Simulation summary

crystal  symmetry  case  method  remark  result
BaGa3In  I4mm, no. 107  -  DFT-LDA  -  D(E) averaged from about 0.2 eV below to about 0.2 eV above EF 0.333 states/eV per atom
Pd2Cu2Sn  I4mm, no. 107  -  GGA-PBEsol  -  D(E) averaged from about 0.2 eV below to about 0.2 eV above EF 0.386 states/eV per atom; elastic stiffness coefficient c11 143.6 GPa; elastic stiffness coefficient c12 156.8 GPa; elastic stiffness coefficient c13 134.7 GPa; elastic stiffness coefficient c33 204.0 GPa; elastic stiffness coefficient c44 54.17 GPa
TiTaCr4  F-43m  -  HSE  -  D(E) averaged from about 0.2 eV below to about 0.2 eV above EF 0.396 states/eV per atom; arithmetic mean of the Voigt and Reuss shear moduli 86.04 GPa; isotropic Young's modulus in the Voigt–Reuss–Hill (VRH) scheme 232.1 GPa; elastic stiffness coefficient c11 341.9 GPa; elastic stiffness coefficient c12 211.8 GPa; elastic stiffness coefficient c44 103.8 GPa
V2Cr3  I4/mmm, no. 139  biaxial ε∥ = -1%, (110) plane  r²SCAN+rVV10  -  D(E) averaged from about 0.2 eV below to about 0.2 eV above EF 0.623 states/eV per atom; strain energy 2.489 meV atom⁻¹; mean in-plane normal stress in the tension-positive convention -3.411 GPa
ZrHfIr6  P4/mmm, no. 123  -  HSE  -  D(E) averaged from about 0.2 eV below to about 0.2 eV above EF 0.489 states/eV per atom
fluorite-type CoSi2  Fm-3m  +6.75% shear strain between [110] and [001]  HSE  -  D(E) averaged from about 0.2 eV below to about 0.2 eV above EF 0.268 states/eV per atom; avg. Fermi velocity vF 9.269 10⁵ m/s; strain energy 17.25 meV atom⁻¹; stress in shear 6.189 GPa
Pt5Zn3  R-3m, no. 166  -  optB88-vdW  -  D(E) averaged from about 0.2 eV below to about 0.2 eV above EF 0.458 states/eV per atom
Rh2AgZn3  P4/mmm, no. 123  -  r²SCAN+SOC  -  D(E) averaged from about 0.2 eV below to about 0.2 eV above EF 0.233 states/eV per atom
MnRu3Ga2  P-3m1, no. 164  using the MnNi3Ga2 cell parameters  OFR2  -  D(E) averaged from about 0.2 eV below to about 0.2 eV above EF 0.508 states/eV per atom; spin polarisation in the vicinity of the Fermi level 10.93 %; max. atomic spin moment ms 2.367 μB
ZnNiP  F-43m  -  HSE  -  D(E) averaged from about 0.2 eV below to about 0.2 eV above EF 0.399 states/eV per atom; avg. Fermi velocity vF 7.499 10⁵ m/s
Cu7Ga  Fm-3m  on the lattice of Cu7Si  r²SCAN  doubtful: the k-mesh, or the interpolation on it, may be too coarse  D(E) averaged from about 0.2 eV below to about 0.2 eV above EF 0.236 states/eV per atom
Y3AsTe2  P-3m1, no. 164  -  HISS+SOC  -  D(E) averaged from about 0.2 eV below to about 0.2 eV above EF 0.384 states/eV per atom
AgSn2Te3  Immm, no. 71  [010] axis strained uniaxially by +1%  AM05  -  D(E) averaged from about 0.2 eV below to about 0.2 eV above EF 0.401 states/eV per atom
WRu2Ga  P4/mmm, no. 123  -  r²SCAN+D3(BJ)-ATM+SOC  -  D(E) averaged from about 0.2 eV below to about 0.2 eV above EF 0.580 states/eV per atom; avg. Fermi velocity vF 4.906 10⁵ m/s
Co3N  P6322  +0.75% uniaxial strain along [0001]  GGA-PBEsol  -  D(E) averaged from about 0.2 eV below to about 0.2 eV above EF 1.206 states/eV per atom; spin polarisation in the vicinity of the Fermi level -43.47 %; max. atomic spin moment ms 0.841 μB; strain energy 0.366 meV atom⁻¹; tension-positive uniaxial stress 1.653 GPa
In4GaNSb4  R3m, no. 160  -  r²SCAN  -  D(E) averaged from about 0.2 eV below to about 0.2 eV above EF 0.162 states/eV per atom